Calculated properties

formula & symmetry & case & functional & remark & near-Fermi-level density of states (DOS, window half-width ≈ 0.4 eV) [states/eV per atom] \\
\hline
cubic Au4GeSb3 & Pm-3m, cubic & neutral Sb-on-Ge antisite (SbGe), simulation box of 32 atoms & HSE03 & - & 0.409 \\
tetragonal Al6Cu & I4/mmm, tetragonal & Co substitutional on Cu (CoCu), 1-in-5 replacement & r²SCAN & - & 0.321 \\
rhombohedral Sc8SeSi3Te4 & R-3m, rhombohedral & Mo substitutional on Sc (MoSc) (next to 3 Si and 3 Te), 1-in-16 replacement & r²SCAN & - & 0.387 \\
monoclinic NiSi8Ti4Zr3 & Pm, monoclinic & - & r2SCAN+rVV10 & doubtful: the average over energy may be far from the value at the Fermi level itself, and can even change the other way & 0.442 \\